When CsNa<sub>2</sub>S<sub>4</sub>Ta (space group I-42m, No. 121) is calculated with DFT-PBEsol, the elastic stiffness c44 is 6.10 GPa, the Poisson's ratio (Voigt–Reuss–Hill average) is 0.333, the aggregate compressional wave velocity V<sub>P</sub> is 3.072 km s⁻¹, the v<sub>t</sub> (polycrystal) is 1.538 km s⁻¹ and the elastic Debye temperature θ<sub>D</sub> is 167.6 K.